N12 predicts that the ordered Cs0.5Rb0.5Au (010) surface (Amm2, no. 38) (12.3-Å-thick slab) has an IP of 2.10 eV.

HSE06 predicts that the In2B2PAs3 (010) surface (Cm, no. 8) (3.7-Å-thick slab) has an IP of 5.69 eV.

r²SCAN predicts that a (100)-oriented surface of lithium gadolinium oxide (LiGdO2) (Pnma, no. 62) (11.3-Å-thick slab) has an IP of 5.83 eV.

PBEsol predicts that a (110)-oriented surface of cesium potassium silver antimonide (CsKAgSb) (Ama2, no. 40) (12.8-Å-thick slab) has an IP of 2.75 eV.

PBEsol gives a (010)-oriented surface of indium gallium aluminum phosphide (InGaAlP3) (Cc, no. 9) (11.9-Å-thick slab) an IP of 5.34 eV.

PBEsol predicts that a (100)-oriented surface of potassium platinum antimonide (K2PtSb2) (Cmcm, no. 63) (13.8-Å-thick slab) has an IP of 2.82 eV.

r²SCAN predicts that a (100)-oriented surface of silver copper indium sulfide (AgCuIn2S4) (I-42m, no. 121) (11.3-Å-thick slab) has an IP of 6.05 eV.

LDA predicts that a 2D sheet of Sn4GeS4Se6 (Cm, no. 8) (1 monolayer) has an IP of 6.26 eV.